DFT results

compound  system  functional  remark  result
ionization of [Ti(C6H5O2)(OH)(H2O)4]²⁺ in water to H⁺ and the conjugate base [Ti(C6H4O2)(OH)(H2O)4]⁺  ligand, in any protonation state: catecholate  ωB97M-V/SMD//B3LYP-D4 with no outer waters and a literature proton hydration energy  this method missed its lab check; the method's mean absolute error on like measurements is 4.1 log units  acidity constant pK_a at 25 °C -5.2; standard Gibbs free energy of reaction at 25 °C -29.8 kJ/mol
amorphous In-Ga-Zn-O (In:Ga:Zn = 5:1:6)  O atom (bonded to 3 In and 1 Zn at 2.03 to 2.21 Å), quenched, defect-free, sample ID 5  LAK on r²SCAN geometries  such values missed their lab check; a learned potential made the glass  C_Q(¹⁷O) -2.06 MHz